monoclinic GaIn<sub>3</sub>N<sub>4</sub> in Cm, (010)-oriented surface, film thickness 8.7 Å by DFT-HSE06 -> VBM depth below vacuum 5.93 eV
Zn2PBr in R3m, sheet, 3 layers by DFT-HSE06 (remark: doubtful: the run may have ended in a false, metastable or unconverged electronic or spin state) -> VBM depth below vacuum 4.53 eV